Calculated properties

Zn₀.₆₇Mg₀.₃₃O with 8.33% of anion sites occupied by S, in the layered hexagonal form held flat, stress-free, Zn₃₂Mg₁₆O₄₄S₄ SQS supercell, one configuration | DFT-PBEsol (remark: not checked against measurements) | E − Ewz 99.3 meV per formula unit
zinc-blende Zn₀.₆₇Mg₀.₃₃O doped with 8.33% Na on the cation sublattice and compensated by 4.17% vacancies on the O sublattice, stress-free, Zn₂₈Mg₁₆Na₄O₄₆ SQS supercell, one configuration | DFT (LDA) (remark: not checked against measurements) | E − Ewz 37.4 meV per formula unit
AlN with dual cation substitution by Sr (8.33%) and Hf (8.33%) in the layered-hexagonal (h-BN-type) phase, layers held planar, stress-free, Al₄₀Sr₄Hf₄N₄₈ SQS supercell, one configuration | DFT-r2SCAN (remark: not checked against measurements) | E − Ewz 271.0 meV per formula unit
GaN with dual cation substitution by Sr (12.5%) and Hf (12.5%) in the layered-hexagonal (h-BN-type) phase, layers held planar, stress-free, Ga₃₆Sr₆Hf₆N₄₈ SQS supercell, one configuration | r2SCAN+rVV10 (remark: not checked against measurements) | E − Ewz 327.5 meV per formula unit
GaN with dual cation substitution by Mg (25%) and W (8.33%) in the layered-hexagonal (h-BN-type) phase, layers held planar, stress-free, Ga₃₂Mg₁₂W₄N₄₈ SQS supercell, one configuration | DFT (LDA) (remark: not checked against measurements) | E − Ewz 241.9 meV per formula unit
Be/Sn co-doped zinc-blende GaN (25% Be and 25% Sn, as fractions of cation sites), stress-free, Ga₂₄Be₁₂Sn₁₂N₄₈ SQS supercell, one configuration | r2SCAN+rVV10 (remark: not checked against measurements) | E − Ewz 14.6 meV per formula unit
rock-salt AlN co-doped with 25 at.% Zn and 25 at.% Sn (cation basis), stress-free, Al₂₄Zn₁₂Sn₁₂N₄₈ SQS supercell, one configuration | DFT-PBEsol (remark: the same calculation in r2SCAN+rVV10 missed its lab check) | E − Ewz 386.5 meV per formula unit
AlN with dual cation substitution by Ca (16.7%) and Sn (16.7%) in the layered-hexagonal (h-BN-type) phase, layers held planar, stress-free, Al₃₂Ca₈Sn₈N₄₈ SQS supercell, one configuration | r2SCAN+rVV10 (remark: not checked against measurements) | E − Ewz 246.3 meV per formula unit
Al₀.₇₅Sc₀.₂₅N with dual cation substitution by Mg (8.33%) and Zr (8.33%) in the layered-hexagonal (h-BN-type) phase, layers held planar, stress-free, Al₂₈Sc₁₂Zr₄Mg₄N₄₈ SQS supercell, one configuration | HSE06 on r2SCAN+rVV10 geometries (remark: not checked against measurements) | E − Ewz 48.0 meV per formula unit
zinc blende AlN with Mg on 25% of the cation sites and V on 12.5% of the cation sites, stress-free, one quasi-random Al30Mg12V6N48 cell | DFT-PBEsol (remark: not checked against measurements) | E − Ewz 56.8 meV per formula unit
zinc blende AlN with Be on 16.7% of the cation sites and Si on 16.7% of the cation sites, stress-free, one quasi-random Al32Be8Si8N48 cell | HSE06 on r2SCAN+rVV10 geometries (remark: not checked against measurements) | E − Ewz 13.9 meV per formula unit
rock salt ZnO with Hf on 4.17% of the cation sites and compensating vacancies on 4.17% of the cation sites, stress-free, one quasi-random Zn44Hf2O48 cell | DFT-PBEsol (remark: the same calculation in r2SCAN+rVV10 missed its lab check) | E − Ewz 139.3 meV per formula unit
Sr/Hf co-doped zinc-blende GaN (8.33% Sr and 8.33% Hf, as fractions of cation sites), stress-free, Ga₄₀Sr₄Hf₄N₄₈ SQS supercell, one configuration | HSE06 on r2SCAN+rVV10 geometries (remark: not checked against measurements) | E − Ewz 34.3 meV per formula unit
rocksalt (RS) ZnO supercell with 8.33 substitutional Li atoms per 100 cation sites and 4.17 compensating vacancies per 100 O sites, stress-free, Zn₄₄Li₄O₄₆ SQS supercell, one configuration | HSE06 on r2SCAN+rVV10 geometries (remark: the same calculation in r2SCAN+rVV10 missed its lab check) | E − Ewz 199.6 meV per formula unit
zinc blende GaN with Be on 25% of the cation sites and Ge on 25% of the cation sites, stress-free, one quasi-random Ga24Be12Ge12N48 cell | DFT (LDA) (remark: not checked against measurements) | E − Ewz -5.5 meV per formula unit
rock salt ZnO with Se on 4.17% of the anion sites, stress-free, Zn48O46Se2 cell | DFT (LDA) (remark: the same calculation in r2SCAN+rVV10 missed its lab check) | E − Ewz 270.2 meV per formula unit
layered hexagonal (held flat) AlN with Zn on 4.17% of the cation sites and O on 4.17% of the anion sites, stress-free, one quasi-random Al46Zn2N46O2 cell | HSE06 on r2SCAN+rVV10 geometries (remark: not checked against measurements) | E − Ewz 219.0 meV per formula unit
layered hexagonal (held flat) AlN with Mg on 25% of the cation sites and Hf on 25% of the cation sites, with the dopants confined to every second basal plane, Al₂₄Mg₁₂Hf₁₂N₄₈ periodic cell, no epitaxial constraint, relaxed lattice | HSE06 on r2SCAN+rVV10 geometries (remark: not checked against measurements) | E − Ewz 44.2 meV per formula unit
rock salt GaN with Sr on 4.17% of the cation sites and Hf on 4.17% of the cation sites, stress-free, one quasi-random Ga44Sr2Hf2N48 cell | r2SCAN+rVV10 (remark: this method missed its lab check) | E − Ewz 763.0 meV per formula unit
zinc blende AlN with Li on 12.5% of the cation sites and Ta on 12.5% of the cation sites, stress-free, one quasi-random Al36Li6Ta6N48 cell | DFT-r2SCAN (remark: not checked against measurements) | E − Ewz -12.2 meV per formula unit
layered hexagonal AlN (layers constrained to be planar) co-doped with 2.08% Ti on the cation sublattice and 2.08% C on the anion sublattice, stress-free, Al₄₇TiCN₄₇ SQS supercell, one configuration | HSE06 on r2SCAN+rVV10 geometries (remark: not checked against measurements) | E − Ewz 204.4 meV per formula unit
zincblende Zn₀.₆₇Mg₀.₃₃O with 4.17% Al and 2.08% charge-compensating vacancies on the cation sublattice, stress-free, Zn₂₉Mg₁₆Al₂O₄₈ SQS supercell, one configuration | HSE06 on r2SCAN+rVV10 geometries (remark: not checked against measurements) | E − Ewz 40.2 meV per formula unit
zincblende Zn₀.₆₇Mg₀.₃₃O with 4.17% Ga and 2.08% charge-compensating vacancies on the cation sublattice, stress-free, Zn₂₉Mg₁₆Ga₂O₄₈ SQS supercell, one configuration | DFT-PBEsol (remark: not checked against measurements) | E − Ewz 31.0 meV per formula unit
layered hexagonal (held flat) ZnO with Mn on 33.3% of the cation sites, stress-free, one quasi-random Zn32Mn16O48 cell | DFT-PBEsol (remark: not checked against measurements; an electronic state is unsure; a structure has almost no gap, so the k-mesh may be too coarse; sensitive to the k-mesh or electronic state) | E − Ewz 91.2 meV per formula unit
GaN with dual cation substitution by Li (16.7%) and Ta (16.7%) in the layered-hexagonal (h-BN-type) phase, layers held planar, stress-free, Ga₃₂Li₈Ta₈N₄₈ SQS supercell, one configuration | DFT (LDA) (remark: not checked against measurements) | E − Ewz 152.1 meV per formula unit
Mg/Sn co-doped zinc-blende AlN (8.33% Mg and 8.33% Sn, as fractions of cation sites), stress-free, Al₄₀Mg₄Sn₄N₄₈ SQS supercell, one configuration | DFT-PBEsol (remark: not checked against measurements) | E − Ewz 28.1 meV per formula unit
zinc blende Al0.75Sc0.25N with C on 4.17% of the anion sites and O on 4.17% of the anion sites, stress-free, Al₃₆Sc₁₂C₂N₄₄O₂ SQS supercell, one configuration | DFT-PBEsol (remark: not checked against measurements) | E − Ewz 107.9 meV per formula unit
layered hexagonal (held flat) Zn0.67Mg0.33O with Ce on 4.17% of the cation sites and compensating vacancies on 4.17% of the cation sites, stress-free, one quasi-random Zn28Mg16Ce2O48 cell | r2SCAN+rVV10 (remark: not checked against measurements) | E − Ewz 27.2 meV per formula unit
zincblende Zn₀.₆₇Mg₀.₃₃O with 12.5% La and 6.25% charge-compensating vacancies on the cation sublattice, stress-free, Zn₂₃Mg₁₆La₆O₄₈ SQS supercell, one configuration | DFT-r2SCAN (remark: not checked against measurements) | E − Ewz 19.7 meV per formula unit
cadmium-doped zinc blende ZnS, 4.17 at.% on the cation sublattice, stress-free, Zn₄₆Cd₂S₄₈ SQS supercell, one configuration | DFT-PBEsol (remark: not checked against measurements) | E − Ewz -5.3 meV per formula unit
Zn/Zr co-doped zinc-blende Al₀.₇₅Sc₀.₂₅N (2.08% Zn and 2.08% Zr, as fractions of cation sites), stress-free, Al₃₄Sc₁₂ZrZnN₄₈ SQS supercell, one configuration | DFT (LDA) (remark: not checked against measurements) | E − Ewz 102.5 meV per formula unit
AlN with dual cation substitution by Zn (4.17%) and Ge (4.17%) in the layered-hexagonal (h-BN-type) phase, layers held planar, stress-free, Al₄₄Zn₂Ge₂N₄₈ SQS supercell, one configuration | DFT-PBEsol (remark: not checked against measurements) | E − Ewz 218.9 meV per formula unit